Simulation summary

compound & functional & remark & result \\
\hline
Ca-terminated calcium stannate (010) (orthorhombic perovskite type) with a chromium(110) overlayer & r²SCAN+rVV10 & this method failed a lab check: a work of adhesion's change between two substrates & work of separation 1.32 J/m²; adhesion work (no more than twice the surface energy of the metal) 1.32 J/m²; equilibrium contact angle 125 degrees \\
tetragonal silver gallium sulfide (110)/tetragonal zinc germanium phosphide (110) heterointerface & HSE06 & this method missed its lab check & band offset VBM(AgGaS$_{2}$) − VBM(ZnGeP$_{2}$) -0.74 eV; band offset CBM(AgGaS$_{2}$) − CBM(ZnGeP$_{2}$) -0.33 eV \\
a-B$_{0.6}$Ga$_{0.4}$O$_{1.5}$/indium arsenide & dielectric-dependent PBE0 & a learned potential made the glass; this method failed its lab check & calculated band-gap energy of the gate insulator 7.348 eV \\
amorphous Hf0.7Ti0.3O1.45N0.36 on monolayer WSe2 & dielectric-dependent PBE0 & a learned potential made the glass; this method failed its lab check & calculated band-gap energy of the gate insulator 4.096 eV \\